Calculated properties

A (010) slab of alpha-calcium hydride (5.3-Å-thick slab) was studied in SCAN, where its E_vac − E_CBM equals 0.83 eV.

Within PET-OMat-S+D3(BJ) (machine-learned potential), a (0001) slab of Te (tellurium) [#152] (11.9-Å-thick slab) is found to have an E_surf of 0.50 J m-2.

Within AM05, a (100) slab of Ta2WMo2 [#12] (19.4-Å-thick slab) is found to have a density of states within about 0.2 eV of the Fermi energy of 0.582 states/eV per atom.

Within PBE, TiMo2Si6 [C222] is found to have an average volume per atom of 13.7 Å3/atom.

Within HSE06, a (010) slab of ordered In0.8Ga0.2As [#44] (10.8-Å-thick slab) is found to have a VBM depth below vacuum of 5.24 eV.

The Li_i^0 defect in low quartz (silica) (periodic cell with 27 atoms) was studied in rSCAN, where its calculated widest band gap in the vicinity of the Fermi level equals 6.076 eV and its calculated E_LUMO − E_HOMO equals 0.000 eV. Measurements on undoped SiO2 (quartz, P3121) find a band gap of 9.0 eV (approximate).

Within HSE06@PBE, the (100) surface of KAuCl4 [I4/mcm] (10.6 Å film) is found to have a calculated smallest valence-to-conduction band gap at the same k-point of 2.927 eV.

The Bi_Sn defect in Zr4CdSnC2 [#187] (sublattice concentration 1/4) was studied in LDA, where its unit cell dimension a equals 3.314 Å, its c lattice constant equals 14.67 Å, its mean dopant-site bond length (CN = 12) equals 3.197 Å and its volume change per atom equals 0.387 %.

Within PBE+D3(BJ), a sheet of HfSn2S5Se [#8] (2 ML) is found to have an average nearest-neighbour interatomic distance of 2.578 Å, a thickness between the outermost atoms of 9.021 Å and an average spacing between adjacent layers of 5.902 Å.

A (101) slab of HfWO4 [#123] (5.7-Å-thick slab) was studied in PBE, where its E_vac − EF equals 3.75 eV.

Within PBEsol, the (11-20) surface of ScGaN2 [P3m1] (8.4 Å film) is found to have an E_surf of 1.46 J m-2.

In substituting for Mg (16-fold site) in Mg16ScAl12 [I-43m] (1 in 16) was studied in LDA, where its density of states within about 0.4 eV of the Fermi energy equals 0.379 states/eV per atom.